Computed values

Crystal	Symmetry	Theory	Lowest zone-center optical phonon frequency (negative if imaginary) [cm-1]
tetragonal Sr2Ca2Ru4SiGe3	I4mm	MACE-MPA-0 (machine-learned potential)	90.51
orthorhombic CsHgZn3As3	Pmm2	PET-OMAD-S (machine-learned potential)	-42.61
rhombohedral BaSrPtZn	R3m	SevenNet-l3i5 (machine-learned potential)	52.14
CaMgYWO6	Cm	DFT-PBEsol	115.2